First-principles data

According to r2SCAN, CuRh<sub>8</sub> (110) [I4/mmm] (11.3-Å-thick slab) has an average nearest-neighbor distance of 2.614 angstrom, an extent of the slab's atomic coordinates along the surface normal of 9.291 angstrom and a minimum nearest-neighbour distance of 2.582 angstrom.

According to HISS, a neutral Ga vacancy in Sc4RuCu2Ga [R-3m] (32-atom cell) has an electronic density of states near the Fermi level (within about 0.4 eV) of 0.463 states/eV per atom.

At the OFR2 level, a neutral N vacancy defect (Va<sub>N</sub>) in ZnV<sub>2</sub>N [R-3m] (28-atom cell, chemical potentials of the pure elements) (remark: doubtful: it includes the strain energy of another functional's geometry) shows a defect formation enthalpy ΔH<sub>f</sub> of 3.19 eV.

According to HSE06, In<sub>3</sub>Hg<sub>2</sub>Li<sub>3</sub>Se<sub>8</sub> [P-4] has a formation energy per atom of -0.84 eV/atom.

According to PBEsol, Pb<sub>2</sub>CsCl<sub>5</sub> (100) [Immm] (8.7-Å-thick slab) has a valence band maximum below the vacuum level of 6.26 eV.

According to HSE06, Bi<sub>2</sub>GaIn<sub>6</sub> (110) [C2/m] (9.3-Å-thick slab) has a calculated electronic band gap of 0.00 eV.

At the HSE06+D3 level, PtSnHfSe<sub>6</sub> [Cm] shows a calculated electronic band gap of 1.58 eV.

According to HSE06, Mg2CdAg3Cu2 [C222] has a formation energy per atom of -0.09 eV/atom.

At the PBEsol level, Ga<sub>4</sub>Co<sub>4</sub>Fe<sub>4</sub>Nb<sub>3</sub>Ta [P-43m] shows a formation energy per atom of -0.34 eV/atom.

At the r2SCAN level, Ba4ZnAg3Pb4 [Imm2] (remark: doubtful: it includes the strain energy of another functional's geometry) shows a mixing energy relative to BaZnPb and BaAgPb in the P63/mmc structure of -0.578 meV per atom.

At the MACE-MPA-0+D3(BJ) (machine-learned potential) level, P replacing N (P<sub>N</sub>) (site 3 of 3) in AlIn<sub>2</sub>Sc<sub>3</sub>N<sub>6</sub> [P-3m1] (substitution level 1/18) shows an energy of substitution of 2.22 eV.

According to BLYP, AlAu<sub>4</sub> [I4/m] has an electronic density of states near the Fermi level (within about 0.2 eV) of 0.292 states/eV per atom.